Calculated properties

1. unmodified nickel (111), ordered monolayer of the alcohol C10H5F17O (R-OH → RO* + ½ H2, R = 1H,1H,2H,2H-perfluorodecyl), packing density 2.4 molecules/nm², 1 per supercell: rev-vdW-DF2 (remark: this kind of calculation missed its lab check; such tilts were far too large) tilt of the tails from the surface normal 54 degrees
2. bare Cu(100), ordered monolayer of the thiol C6H5F9S (R-SH → RS* + ½ H2, R = 1H,1H,2H,2H-perfluorohexyl), 2.25 molecules per nm², 1 per cell: rev-vdW-DF2 (remark: this kind of calculation missed its lab check; without the metal adatoms that real thiolates bind; such tilts were far too large) tilt of the tails from the surface normal 69 degrees
3. clean wurtzite ZnO(10-10) slab, ordered monolayer of the alcohol C18H38O (R-OH → RO* + H*, R = octadecyl, H* on a surface anion), packing density 2.98 molecules/nm², 1 per supercell: rev-vdW-DF2 (remark: this kind of calculation missed its lab check; such tilts were far too large) tilt of the tails from the surface normal 59 degrees
4. unmodified rhodium (111), ordered monolayer of the sulfonic acid C18H38O3S (R-SO3H → RSO3* + ½ H2, R = octadecyl), packing density 3.22 molecules/nm², 1 per supercell: rev-vdW-DF2 (remark: this kind of calculation missed its lab check; such tilts were far too large) tilt of the tails from the surface normal 55 degrees